Relaxed structures from a DFT study of interstitial B at the Si core of the Lomer edge dislocation in SiC (F-43m)

They can include metastable forms and reference structures, such as a clean host or a free molecule. Learned potentials proposed many of the starting structures, and made any amorphous part.

The defect in the dipole's cell (BC280Si280, net moment 1 μB), relaxed in r2SCAN:
561
Lattice="15.3561 -15.482 -1.5404 15.3562 15.482 1.5401 0 0 12.3218" pbc="T T T"
Si 15.296 -13.82 0
C 16.946 -12.721 0
C 13.902 -12.65 0
Si 15.734 -9.392 0.001
Si 18.806 -9.432 0.005
Si 12.728 -9.313 0.001
Si 9.724 -9.201 0
C 14.267 -8.259 0.001
C 17.299 -8.297 0.003
C 20.41 -8.338 0.008
C 8.185 -8.186 0
C 11.264 -8.199 0
Si 6.652 -5.145 -0.001
Si 9.725 -5.149 0
Si 12.74 -5.07 0.001
Si 15.741 -4.995 0.002
Si 18.825 -4.95 0.002
Si 21.968 -4.884 0.001
Si 25.119 -4.887 0
C 8.189 -4.159 -0.002
C 11.203 -4.055 0
C 5.183 -4.038 -0.003
C 14.182 -3.918 0.004
C 17.226 -3.866 0.002
C 20.347 -3.795 0.001
C 26.744 -3.797 0
C 23.545 -3.699 0
Si 7.054 -0.981 -0.009
Si 9.377 -1.022 -0.001
Si 4.154 -0.67 0.003
Si 12.298 -0.74 0.029
Si 1.105 -0.583 0.001
Si 15.297 -0.6 0.001
Si 18.379 -0.522 0
Si 28.72 -0.518 0
Si 21.561 -0.367 0
Si 25.533 -0.366 0
C 10.67 0.267 0.056
C 15.055 -14.906 1.541
Si 14.063 -11.561 1.54
Si 17.108 -11.629 1.54
C 18.744 -10.555 1.541
C 15.653 -10.485 1.54
C 12.67 -10.369 1.54
Si 8.185 -7.173 1.54
Si 11.267 -7.179 1.54
Si 14.284 -7.193 1.541
Si 17.321 -7.191 1.543
Si 20.426 -7.198 1.545
Si 23.541 -7.216 1.541
C 6.64 -6.163 1.539
C 9.731 -6.165 1.54
C 12.776 -6.115 1.541
C 15.789 -6.084 1.543
C 18.864 -6.072 1.544
C 21.988 -6.041 1.541
Si 8.189 -3.154 1.536
Si 5.256 -2.994 1.536
Si 11.137 -3.02 1.544
Si 17.113 -2.765 1.542
Si 20.267 -2.67 1.541
Si 26.827 -2.671 1.54
Si 23.546 -2.542 1.541
C 6.777 -2.016 1.529
C 9.618 -2.045 1.542
C 3.92 -1.751 1.541
C 15.491 -1.684 1.543
C 18.576 -1.617 1.541
C 28.519 -1.615 1.541
C 21.78 -1.483 1.541
C 25.313 -1.483 1.541
Si 10.237 1.389 1.526
Si 6.199 1.451 1.535
Si 3.02 1.6 1.539
Si 13.368 1.577 1.536
Si 16.439 1.655 1.539
Si 19.449 1.757 1.54
Si 27.639 1.759 1.54
Si 22.256 2.087 1.54
Si 24.83 2.087 1.54
C 8.118 2.424 1.511
C 11.632 2.644 1.538
C 4.742 2.665 1.54
C 14.785 2.752 1.54
C 17.827 2.83 1.54
C 20.705 3.052 1.54
C 26.381 3.052 1.54
C 23.543 3.324 1.54
Si 9.742 5.924 1.535
Si 12.905 6.031 1.538
Si 15.989 6.087 1.541
Si 18.997 6.169 1.541
Si 22.002 6.282 1.54
C 8.178 7.101 1.539
C 11.292 7.111 1.536
C 14.417 7.173 1.54
C 17.457 7.223 1.541
C 20.462 7.283 1.54
Si 19.001 10.425 1.539
Si 12.906 10.527 1.54
Si 15.997 10.494 1.54
C 14.51 11.618 1.54
C 17.563 11.581 1.54
Si 14.071 -2.845 1.551
C 12.492 -1.797 1.561
Si 6.586 5.967 1.554
Si 15.303 -13.819 3.081
C 16.956 -12.722 3.08
C 13.907 -12.65 3.081
Si 15.739 -9.394 3.08
Si 18.817 -9.439 3.08
Si 12.73 -9.314 3.08
Si 9.724 -9.201 3.08
C 20.424 -8.352 3.081
C 14.271 -8.261 3.08
C 17.307 -8.303 3.08
C 8.184 -8.186 3.08
C 11.264 -8.2 3.08
Si 9.722 -5.151 3.08
Si 6.649 -5.147 3.079
Si 12.738 -5.073 3.082
Si 15.74 -4.995 3.084
Si 18.823 -4.948 3.081
Si 21.969 -4.884 3.081
Si 25.12 -4.888 3.081
C 8.185 -4.16 3.078
C 11.2 -4.059 3.083
C 5.18 -4.041 3.078
C 14.179 -3.92 3.087
C 17.223 -3.864 3.082
C 20.345 -3.794 3.081
C 26.744 -3.798 3.081
C 23.545 -3.699 3.081
Si 7.04 -1.019 3.077
Si 9.345 -1.038 3.079
Si 4.168 -0.67 3.08
Si 12.224 -0.696 3.083
Si 1.114 -0.582 3.081
Si 15.269 -0.593 3.08
Si 18.368 -0.52 3.08
Si 28.724 -0.517 3.081
Si 21.557 -0.367 3.081
Si 25.534 -0.366 3.081
C 5.886 0.388 3.079
C 10.501 0.366 3.086
C 2.784 0.518 3.081
C 13.596 0.504 3.081
C 16.679 0.571 3.081
C 19.77 0.672 3.081
C 27.319 0.672 3.081
C 22.726 1.07 3.081
C 24.361 1.069 3.081
Si 8.173 3.568 3.075
Si 4.888 3.767 3.081
Si 11.476 3.752 3.079
Si 14.618 3.846 3.08
Si 17.664 3.919 3.081
Si 20.611 4.104 3.081
Si 26.472 4.104 3.08
Si 23.542 4.291 3.08
C 6.58 4.785 3.081
C 9.775 4.765 3.076
C 12.976 4.914 3.08
C 16.072 4.993 3.081
C 19.057 5.113 3.081
C 22.013 5.275 3.081
C 25.07 5.275 3.08
Si 11.292 8.265 3.079
Si 14.406 8.286 3.08
Si 17.447 8.293 3.08
Si 20.46 8.306 3.08
C 9.741 9.436 3.08
C 12.859 9.398 3.08
C 15.942 9.4 3.08
C 18.956 9.375 3.079
Si 14.627 12.721 3.081
Si 17.684 12.664 3.081
C 16.255 13.811 3.081
C 15.055 -14.906 4.621
Si 14.063 -11.561 4.621
Si 17.108 -11.629 4.621
C 18.744 -10.555 4.62
C 15.653 -10.485 4.62
C 12.669 -10.369 4.621
Si 8.184 -7.173 4.62
Si 11.266 -7.179 4.62
Si 14.284 -7.195 4.62
Si 17.321 -7.192 4.619
Si 20.426 -7.198 4.616
Si 23.541 -7.216 4.62
C 6.639 -6.162 4.621
C 9.729 -6.166 4.621
C 12.776 -6.118 4.62
C 15.79 -6.087 4.62
C 18.864 -6.073 4.618
C 21.988 -6.041 4.62
Si 8.186 -3.161 4.621
Si 5.252 -3 4.621
Si 11.128 -3.018 4.621
Si 14.055 -2.833 4.621
Si 17.106 -2.763 4.621
Si 20.264 -2.67 4.621
Si 26.827 -2.671 4.621
Si 23.546 -2.542 4.621
C 6.773 -2.029 4.621
C 9.61 -2.044 4.621
C 3.924 -1.75 4.621
C 12.46 -1.77 4.621
C 15.477 -1.678 4.621
C 18.569 -1.616 4.621
C 28.521 -1.614 4.621
C 21.777 -1.483 4.621
C 25.313 -1.483 4.621
Si 6.221 1.441 4.621
Si 10.154 1.428 4.621
Si 3.034 1.6 4.621
Si 13.342 1.589 4.621
Si 16.429 1.658 4.621
Si 19.445 1.758 4.621
Si 27.642 1.759 4.621
Si 22.255 2.087 4.621
Si 24.831 2.087 4.621
C 8.177 2.404 4.621
C 11.605 2.648 4.621
C 4.764 2.66 4.621
C 14.772 2.753 4.621
C 17.822 2.83 4.621
C 20.703 3.051 4.621
C 26.382 3.051 4.621
C 23.542 3.324 4.621
Si 6.611 5.943 4.621
Si 9.749 5.93 4.621
Si 12.907 6.032 4.621
Si 15.989 6.087 4.621
Si 18.997 6.169 4.621
Si 22.002 6.282 4.62
C 8.185 7.1 4.621
C 11.296 7.115 4.621
C 14.418 7.174 4.621
C 17.457 7.223 4.62
C 20.462 7.284 4.62
Si 18.999 10.423 4.619
Si 12.906 10.526 4.621
Si 15.997 10.494 4.621
C 14.509 11.618 4.621
C 17.562 11.58 4.621
Si 15.296 -13.82 6.161
C 16.945 -12.721 6.161
C 13.902 -12.65 6.161
Si 15.734 -9.392 6.16
Si 18.806 -9.433 6.156
Si 12.728 -9.313 6.161
Si 9.723 -9.2 6.161
C 14.267 -8.26 6.16
C 17.3 -8.299 6.158
C 20.41 -8.338 6.153
C 8.184 -8.185 6.161
C 11.263 -8.2 6.161
Si 9.722 -5.151 6.161
Si 6.649 -5.147 6.162
Si 12.737 -5.073 6.159
Si 15.74 -4.996 6.157
Si 18.823 -4.949 6.159
Si 21.967 -4.884 6.16
Si 25.119 -4.888 6.161
C 8.185 -4.16 6.164
C 11.2 -4.06 6.158
C 5.18 -4.041 6.164
C 14.179 -3.921 6.154
C 17.223 -3.865 6.159
C 20.345 -3.795 6.16
C 26.744 -3.797 6.161
C 23.545 -3.699 6.161
Si 7.04 -1.019 6.164
Si 9.345 -1.038 6.162
Si 4.168 -0.67 6.161
Si 12.224 -0.696 6.158
Si 1.114 -0.582 6.161
Si 15.27 -0.593 6.161
Si 18.368 -0.52 6.161
Si 28.724 -0.517 6.161
Si 21.557 -0.366 6.161
Si 25.534 -0.366 6.161
C 5.886 0.388 6.163
C 10.501 0.366 6.155
C 2.784 0.518 6.161
C 13.596 0.504 6.16
C 16.679 0.571 6.161
C 19.77 0.672 6.161
C 27.319 0.673 6.161
C 22.726 1.07 6.161
C 24.361 1.069 6.161
Si 8.172 3.568 6.167
Si 4.888 3.767 6.16
Si 11.476 3.752 6.162
Si 14.618 3.846 6.162
Si 17.665 3.919 6.161
Si 20.611 4.104 6.161
Si 26.472 4.104 6.161
Si 23.542 4.291 6.161
C 6.58 4.785 6.161
C 9.775 4.765 6.166
C 12.976 4.914 6.162
C 16.073 4.993 6.161
C 19.057 5.113 6.161
C 22.013 5.275 6.161
C 25.069 5.275 6.161
Si 11.292 8.265 6.163
Si 14.406 8.285 6.162
Si 17.447 8.293 6.161
Si 20.46 8.306 6.161
C 9.741 9.436 6.162
C 12.859 9.397 6.162
C 15.941 9.4 6.161
C 18.955 9.375 6.161
Si 14.628 12.721 6.161
Si 17.686 12.665 6.161
C 16.258 13.812 6.161
C 15.045 -14.908 7.701
Si 14.054 -11.561 7.702
Si 17.086 -11.627 7.702
C 15.639 -10.481 7.7
C 18.715 -10.542 7.698
C 12.664 -10.367 7.701
Si 8.184 -7.173 7.702
Si 11.266 -7.179 7.701
Si 14.282 -7.193 7.7
Si 17.318 -7.19 7.699
Si 20.422 -7.197 7.698
Si 23.536 -7.214 7.701
C 6.64 -6.163 7.703
C 9.73 -6.165 7.702
C 12.775 -6.115 7.701
C 15.787 -6.084 7.699
C 18.862 -6.072 7.699
C 21.985 -6.04 7.7
Si 8.189 -3.154 7.706
Si 5.256 -2.994 7.706
Si 11.137 -3.02 7.698
Si 14.071 -2.845 7.691
Si 17.114 -2.766 7.699
Si 20.266 -2.671 7.7
Si 26.826 -2.671 7.701
Si 23.546 -2.542 7.701
C 6.777 -2.016 7.713
C 9.618 -2.046 7.7
C 3.92 -1.751 7.701
C 12.492 -1.797 7.68
C 15.491 -1.685 7.698
C 18.576 -1.618 7.7
C 28.519 -1.615 7.701
C 21.78 -1.484 7.701
C 25.312 -1.483 7.701
Si 10.238 1.389 7.716
Si 6.199 1.451 7.706
Si 3.02 1.6 7.702
Si 13.369 1.577 7.705
Si 16.439 1.655 7.702
Si 19.449 1.757 7.702
Si 27.639 1.759 7.701
Si 22.256 2.087 7.701
Si 24.83 2.087 7.701
C 8.118 2.424 7.731
C 11.632 2.644 7.703
C 4.742 2.665 7.702
C 14.785 2.752 7.702
C 17.828 2.83 7.701
C 20.705 3.052 7.701
C 26.381 3.052 7.701
C 23.543 3.325 7.701
Si 9.742 5.924 7.707
Si 6.586 5.967 7.688
Si 12.905 6.031 7.704
Si 15.989 6.087 7.701
Si 18.997 6.169 7.701
Si 22.002 6.282 7.701
C 8.178 7.101 7.702
C 11.292 7.111 7.706
C 14.417 7.173 7.702
C 17.458 7.224 7.701
C 20.462 7.284 7.701
Si 18.999 10.423 7.702
Si 12.906 10.527 7.702
Si 15.997 10.494 7.701
C 14.51 11.618 7.701
C 17.562 11.58 7.701
Si 15.277 -13.819 9.241
C 16.901 -12.72 9.242
C 13.887 -12.649 9.241
Si 15.73 -9.391 9.241
Si 18.799 -9.431 9.241
Si 12.726 -9.313 9.241
Si 9.723 -9.2 9.242
C 14.265 -8.258 9.241
C 17.295 -8.296 9.241
C 20.404 -8.338 9.241
C 8.184 -8.185 9.242
C 11.263 -8.199 9.242
Si 6.651 -5.145 9.243
Si 9.725 -5.149 9.242
Si 12.739 -5.07 9.241
Si 15.741 -4.995 9.24
Si 18.824 -4.95 9.241
Si 21.967 -4.884 9.241
Si 25.119 -4.887 9.241
C 8.189 -4.159 9.244
C 11.203 -4.055 9.242
C 5.183 -4.038 9.245
C 14.181 -3.919 9.238
C 17.226 -3.866 9.24
C 20.346 -3.795 9.241
C 26.743 -3.797 9.241
C 23.545 -3.699 9.241
Si 9.377 -1.023 9.243
Si 4.154 -0.67 9.239
Si 12.298 -0.74 9.213
Si 1.105 -0.583 9.241
Si 15.297 -0.6 9.24
Si 18.379 -0.522 9.241
Si 28.72 -0.518 9.241
Si 21.56 -0.367 9.241
Si 25.533 -0.366 9.241
C 10.671 0.267 9.185
C 5.847 0.394 9.244
C 2.764 0.515 9.242
C 13.649 0.485 9.239
C 16.703 0.566 9.241
C 19.78 0.67 9.241
C 27.314 0.672 9.241
C 22.728 1.069 9.241
C 24.361 1.069 9.241
Si 8.059 3.649 9.216
Si 4.835 3.775 9.238
Si 14.629 3.843 9.243
Si 17.67 3.919 9.242
Si 20.613 4.104 9.242
Si 26.469 4.104 9.241
Si 23.541 4.291 9.241
C 6.519 4.834 9.224
C 12.976 4.912 9.244
C 16.077 4.995 9.241
C 19.059 5.114 9.241
C 22.014 5.276 9.241
C 25.068 5.276 9.241
Si 11.29 8.266 9.243
Si 14.405 8.286 9.242
Si 17.447 8.293 9.242
Si 20.46 8.306 9.242
C 9.739 9.437 9.242
C 12.859 9.398 9.242
C 15.941 9.4 9.242
C 18.956 9.375 9.243
Si 14.627 12.721 9.241
Si 17.684 12.664 9.241
C 16.255 13.811 9.241
Si 7.054 -0.981 9.251
Si 11.49 3.727 9.251
C 9.751 4.743 9.261
C 15.045 -14.908 10.782
Si 14.054 -11.561 10.781
Si 17.086 -11.627 10.781
C 15.639 -10.481 10.783
C 18.715 -10.542 10.785
C 12.664 -10.367 10.782
Si 8.185 -7.173 10.782
Si 11.267 -7.178 10.782
Si 14.282 -7.192 10.782
Si 17.318 -7.19 10.783
Si 20.422 -7.196 10.785
Si 23.537 -7.214 10.782
C 6.641 -6.164 10.782
C 9.732 -6.166 10.782
C 12.776 -6.114 10.782
C 15.787 -6.083 10.782
C 18.862 -6.072 10.783
C 21.985 -6.04 10.782
Si 8.195 -3.15 10.782
Si 5.263 -2.987 10.782
Si 11.141 -3.013 10.782
Si 14.075 -2.843 10.782
Si 17.118 -2.768 10.782
Si 20.268 -2.671 10.782
Si 26.826 -2.671 10.782
Si 23.546 -2.542 10.782
C 6.79 -2.007 10.782
C 9.62 -2.035 10.782
C 12.497 -1.79 10.782
C 3.922 -1.749 10.782
C 15.499 -1.687 10.782
C 18.58 -1.619 10.782
C 28.518 -1.615 10.782
C 21.782 -1.484 10.782
C 25.312 -1.483 10.782
Si 10.527 1.224 10.781
Si 6.018 1.483 10.782
B 8.637 1.535 10.781
Si 2.965 1.607 10.782
Si 13.435 1.571 10.782
Si 16.462 1.654 10.782
Si 19.458 1.757 10.782
Si 27.632 1.759 10.782
Si 22.258 2.087 10.782
Si 24.829 2.087 10.782
C 7.638 2.585 10.782
C 11.75 2.616 10.782
C 4.611 2.677 10.782
C 14.83 2.75 10.782
C 17.843 2.831 10.782
C 20.71 3.053 10.782
C 26.376 3.053 10.782
C 23.543 3.325 10.782
Si 9.735 5.928 10.782
Si 6.58 5.971 10.782
Si 12.904 6.032 10.782
Si 15.989 6.087 10.782
Si 18.997 6.169 10.782
Si 22.002 6.282 10.782
C 8.172 7.103 10.782
C 11.29 7.112 10.782
C 14.417 7.173 10.782
C 17.458 7.223 10.782
C 20.462 7.284 10.782
Si 19.001 10.424 10.783
Si 12.906 10.527 10.782
Si 15.997 10.495 10.782
C 14.51 11.618 10.782
C 17.563 11.58 10.782
C 5.847 0.393 12.32
C 2.764 0.515 12.322
C 13.649 0.486 12.324
C 16.703 0.566 12.322
C 19.78 0.67 12.322
C 27.315 0.671 12.322
C 22.728 1.069 12.322
C 24.362 1.069 12.322
Si 8.059 3.649 12.348
Si 11.49 3.727 12.312
Si 4.835 3.776 12.326
Si 14.629 3.843 12.32
Si 17.67 3.919 12.322
Si 20.613 4.104 12.322
Si 26.469 4.104 12.322
Si 23.541 4.291 12.322
C 9.751 4.743 12.303
C 6.519 4.834 12.339
C 12.976 4.912 12.32
C 16.077 4.995 12.323
C 19.059 5.114 12.322
C 22.014 5.276 12.322
C 25.068 5.276 12.322
Si 11.291 8.267 12.32
Si 14.405 8.286 12.322
Si 17.447 8.293 12.322
Si 20.461 8.306 12.322
C 9.739 9.437 12.322
C 12.859 9.398 12.322
C 15.942 9.4 12.322
C 18.956 9.375 12.322
Si 14.627 12.721 12.322
Si 17.685 12.665 12.322
C 16.255 13.811 12.322
